interstitial H in amorphous InGaZnO4 of low density (5.24 g/cm³) (charge +1, as a hydroxyl whose O is bonded to In at 2.11 Å, Zn at 2.17 Å, Zn at 2.19 Å, with the next O 2.39 Å from H) was studied in DFT (r2SCAN) (remark: a learned potential made the glass; this method's wavenumbers just missed their lab check), where its O-H stretching vibration wavenumber without anharmonic correction equals 3628 cm^-1, its R_O-H equals 0.973 Å and its net charge on H by Bader partitioning equals 0.60 e.
A surface O atom (bonded to H and Si, and to Hf of the adsorbate; level with the adsorbate-free surface's top heavy atom) beside the adsorbed product of the step O-Hf(OiPr)3* + H2O → O-Hf(OH)(OiPr)2* + iPrOH (earlier: Hf(OiPr)4 monomer binds at O-H and loses OiPr as iPrOH) on hydroxylated α-cristobalite SiO2(101) (single silanols, 4.9 OH/nm²) (at a coverage of 0.61/nm²) was studied in r2SCAN on r2SCAN+rVV10 geometries (remark: the product may have lower forms), where its O Bader charge (ground state) equals -1.46 e and its q_Bader(O) with the core hole (hole charge included) equals -0.86 e.
annealed hcp Ru(0001) surface with 4.0 randomly deposited Cl atoms per nm² (averaged over 2 independent structures, in-plane cell area 101 Å²) was studied in DFT (r2SCAN) (remark: not checked against measurements; the samples are probably one ordered structure), where its k∥-conserving fraction of electron reflection equals 0.67 and its fraction of electrons undergoing interband reflection equals 0.31.